Calculated properties

Crystal, Space group, System, Method, Remark, Result
Li5AlO4, Pmmn, -, r2SCAN meta-GGA, -, "rms displacement at 298 K (Li, a) 0.107 Å; rms displacement at 298 K (Li, b) 0.103 Å; rms displacement at 298 K (Li, c) 0.098 Å; rms displacement at 298 K (Al, a) 0.067 Å; rms displacement at 298 K (Al, b) 0.066 Å; rms displacement at 298 K (Al, c) 0.069 Å"
Nb₂Bi₄O₁₁, #2, p-type carriers, r2SCAN with spin–orbit coupling, "The holes are so heavy that they may hop rather than move in bands, which the calculation assumes", Seebeck coefficient at 900 K (doping 1e+18 per cm³) 783 μV/K; Seebeck coefficient at 900 K (doping 1e+19 per cm³) 585 μV/K; Seebeck coefficient at 900 K (doping 1e+20 per cm³) 386 μV/K; Seebeck coefficient at 900 K (doping 1e+21 per cm³) 185 μV/K